1. PtPd3 [No. 139]: mBEEF electronic DOS in a window of about ±0.2 eV centered on the Fermi energy 1.900 states/eV per atom, average band velocity magnitude at E_F 2.679 10⁵ m/s